| compound | symmetry | system | method | E_vac − EF [eV] |
|---|---|---|---|---|
| trigonal Y₃Ag₂Al(101̄0) | #164 | 8.7 Å thick | DFT-r2SCAN | 2.99 |